According to RPBE + harmonic transition-state theory on rescaled rev-vdW-DF2 geometries and vibrations, oxygen ingress at the (10-10) face of ruthenium (θ_O = 14.4 nm⁻² (10 atoms/cell), least-bound atom, IS: lowest subsurface minimum at depth ≤ 2.15 Å, FS: lowest minimum at depth 2.15–4.3 Å, rest of the adlayer still adsorbed) (remark: not checked against measurements) has a log₁₀(k/s⁻¹) at 200 °C of -9.6, a log₁₀(k/s⁻¹) at 300 °C of -5.6 and a log₁₀(k/s⁻¹) at 400 °C of -2.8.